With r²SCAN, we obtain for LaTaNbRu3 (space group I4/mmm) (remark: doubtful: the cell and its end members may not have kept one structure) an energy of mixing from LaNb2Ru3 and LaTa2Ru3 in the P4/mmm structure of 0.551 meV/atom.